PBEsol on r2SCAN+rVV10 geometries predicts that rutile TiO2 with 4 interstitial H and 1 Ti vacancy in 16 formula units (most favorable arrangement found, cell and ions relaxed, space group C2/m, axes referred to ideal rutile, a ≤ b) (remark: not checked against measurements) has an average a-axis dynamical effective charge of hydrogen of 0.76 e, an average Z*_bb(H) of 0.76 e and a ⟨Z*_cc⟩ of H of 0.78 e.
PBEsol on r2SCAN+rVV10 geometries predicts that anatase TiO2 with 4 interstitial H and 1 Ti vacancy in 8 formula units (lowest arrangement found, stress-free, space group P1, the ideal anatase cell's axes a ≤ b) (remark: not checked against measurements) has an average a-axis dynamical effective charge of hydrogen of 0.83 e, an average Z*_bb(H) of 0.72 e and a ⟨Z*_cc⟩ of H of 0.52 e.
PBEsol on r2SCAN+rVV10 geometries predicts that Y-doped SrHfO3 perovskite with 1 Y on Hf sites and 1 interstitial hydrogen per 8 f.u. (lowest-energy configuration found, zero stress, space group P1, pseudocubic axes with a ≤ b ≤ c) (remark: not checked against measurements) has an average a-axis dynamical effective charge of hydrogen of 1.31 e, an average Z*_bb(H) of 0.34 e and a ⟨Z*_cc⟩ of H of 0.28 e.
PBEsol on r2SCAN+rVV10 geometries predicts that Sc-doped SrHfO3 perovskite with 1 Sc on Hf sites and 1 interstitial hydrogen per 8 f.u. (lowest-energy configuration found, zero stress, space group P1, pseudocubic axes with a ≤ b ≤ c) (remark: not checked against measurements) has an average a-axis dynamical effective charge of hydrogen of 0.81 e, an average Z*_bb(H) of 0.30 e and a ⟨Z*_cc⟩ of H of 0.77 e.